Calculations on the La-Pd-Au-Zn compound LaPd2Au2Zn (space group Cmmm, No. 65) with r2SCAN yield an ε1 at 633 nm of -2.8 and an imaginary dielectric function ε2(633 nm) of 14.
With r2SCAN, we obtain for Mn2PdTe4 (manganese palladium telluride) (space group C2/m, No. 12) a Mn-site μ_spin magnitude (incl. SOC) of 3.97 μ_B.
With r2SCAN, we obtain for Cd2CaTeO6 (space group P21/c, No. 14) an average Ca Bader charge of 1.61 e, an average Cd Bader charge of 1.33 e, an average Te Bader charge of 3.43 e and an average O Bader charge of -1.28 e.
With r2SCAN, we obtain for the Ca-Pt-Cu compound Ca3PtCu (space group Pmmn, No. 59) a resistivity–mean free path product along the worst axis of 28.8 ×10⁻¹⁶ Ω m².